Ba3CaBe2N4 in Amm2 by r²SCAN (remark: doubtful: the cell and its end members may not have kept one structure) -> energy of mixing from Ba2BeN2 and Ca2BeN2 in the I4/mmm structure 68.98 meV/atom